{"formula": "unsupported (110) slab of rutile TiO2 (space group P42/mnm) containing 6 cation layers", "case": "1 Al (on Ti) + 1 H (interstitial) per 38 Å² 2×1 cell, clean faces, dopants at the film centre", "xc": "PBEsol on r²SCAN+rVV10 geometries", "remark": "not checked against measurements", "solution energy (taking up corundum and H2O and giving off rutile TiO2) [eV per Al]": 0.044, "size of the change in the vacuum-level discontinuity caused by doping [eV]": 0.20}
{"formula": "vacuum-separated HfO2 (001) slab containing 6 cation layers and constructed from the monoclinic structure (space group P21/c)", "case": "p(2×1), clean surfaces, 1 substitutional Al at Hf sites with 1 F at O sites per 53 Å² cell, dopants in the second cation layer from the surface", "xc": "r²SCAN+rVV10", "remark": "not checked against measurements", "solution energy per Al, taking up corundum and HF and giving off monoclinic HfO2 and H2O [eV per Al]": -0.070, "doping-induced shift of the dopant-side vacuum level relative to the far-side vacuum level [eV]": 0.02}